DFT results

At the r2SCAN+rVV10 with HSE06 band edges level, an indium antisite on the barium site in monoclinic Ba3In2P4 (C2/c, no. 15) (crystallographic site 4e, x/a = 0, y/b = 0.1, z/c = 0.25) (remark: further charges may be stable) shows an emission width at 300 K (electron capture at charge 0) of 0.31 eV. According to r2SCAN+U, the (1 0 0) facet of rock-salt MnO (MnO-terminated, with MnO beneath) has a surface energy of 0.80 J/m2. At the HSE06 level, triclinic NbSe2Cl2 (P-1, no. 2) shows a calculated layer band gap of 2.09 eV. According to r2SCAN, the (1 1 0) facet of cubic YCuAgIn (F-43m, no. 216) (YCuAgIn-terminated, with YCuAgIn beneath) has a surface energy of 1.21 J/m2. At the r2SCAN+rVV10 with HSE06 band edges level, F on Se's site in HgInAsSe (R3m) (in the growth that favours it most) shows a formation energy with Fermi level at valence band top (charge +1) of 0.54 eV and a formation energy with Fermi level at valence band top (charge 0) of 0.74 eV. At the r2SCAN level, the (1 1 0) facet of tetragonal VSbO4 (I4_1md, no. 109) (terminated by 2 O, with VSb beneath, from the bulk band edges) shows an electron affinity of 5.85 eV. At the r2SCAN with HSE06 band edges level, a silver vacancy in tetragonal Ag2SeF6 (P4_2/mnm, no. 136) (remark: further charges may be stable; By its imaginary polar vibration the perfect crystal would distort at 0 K, and these numbers are for the undistorted form; Its formation energy is below zero at every Fermi level, so either the crystal takes up this defect in bulk, or a competing phase that would limit it isn't listed) shows a unpaired electrons (charge 0) of 1 and a unpaired electrons (charge -1) of 0.00. According to r2SCAN, a phosphorus dopant on a silicon site complexed with the oxygen interstitial in beta-Si3N4 (remark: the host may rearrange around O_i(-2)) has a binding energy (positive if they attract) (P_Si(+1) + O_i(-2) → P_Si–O_i(-1)) of 1.90 eV. According to r2SCAN, Ge and Sn on each other's sites in tetragonal ordered ZnSn0.5Ge0.5N2 (I-4, no. 82) (charge: 0) has an energy to exchange two nearby atoms of 0.17 eV. At the r2SCAN level, the (0 1 1) facet of orthorhombic HfZr2FeCu2Al3 (Amm2, no. 38) (Zr-terminated, with Cu beneath and, on the other side, Hf-terminated, with Cu beneath) shows a mean surface energy of 2.01 J/m² and a mean tensile surface stress averaged over directions of 1.2 N/m. According to r2SCAN, the (001) surface of Cu3Al (I4/mmm) (ending in CuAl over 2 Cu and, on the other side, ending in 2 Cu over CuAl) has a mean surface energy of 1.78 J/m² and a mean tensile surface stress averaged over directions of 1.0 N/m. At the r2SCAN with HSE06 band edges level, Cr on Ga's site in BaGa2Si2O8 (C2/c) (site 8f at 0.13 0.43 0.89) shows an emission width at 300 K (hole capture at charge 0) of 0.87 eV. According to r2SCAN, the (0 0 1) facet of orthorhombic BaTiOF4 (Pbcm, no. 57) (terminated by a half layer of OF2, with BaTiF2 beneath) has a mean surface energy of 0.65 J/m², a filled surface states above valence top of 0.84 eV, an empty surface states below conduction bottom of 0.11 eV and a mean tensile surface stress averaged over directions of 0.6 N/m. At the r2SCAN with HSE06 band edges level, In on Si's site in orthorhombic BaSi2 (Pnma) (site 4c at 0.41 0.25 0.59, in the growth that favours it most) shows a formation energy with Fermi level in mid gap of 0.96 eV. According to r2SCAN, the (20-1) surface of alpha-P3N5 (C2/c) (ending in half a plane of P over P and N) has a calculated gap at face of 0.00 eV. At the r2SCAN level, the (1 1 0) facet of orthorhombic V3Sn (Cmcm, no. 63) (Sn-terminated, with V beneath) shows a surface energy of 1.35 J/m2.